First-principles data

When the Fe_{i}–Au_{Si} pair in Si-I (charge -1, spin 2, about Cs symmetry, nucleus: Si with 4 Si at 2.36 Å, 6.05 Å from the atom with the most spin, mean of 2 alike) is calculated with HSE06 hybrid DFT (remark: the ground state is unsure), the atomic spin population (Voronoi partitioning) is 0.019 electrons, the PAW-sphere s spin population of the atom is 0.002 electrons, the site-projected net spin of p character (PAW sphere) is 0.007 electrons and the d-orbital spin population in the atom's PAW sphere is 0.001 electrons. We ran r2SCAN meta-GGA on N_{O} in polar orthorhombic HfO2 [Pca2_1] (O site with 3 Hf ligands, mean bond length 2.10 Å, net spin moment 1 μB when the charge is +4 and 0 μB when it is +3) (remark: it has rearranged away from the named sites; one charge is never the lowest (negative U); this method missed its lab check) and found that its (+4/+3) thermodynamic transition level above the valence band edge is 0.20 eV and its (+4/+3) thermodynamic transition level below the conduction band edge is 4.74 eV.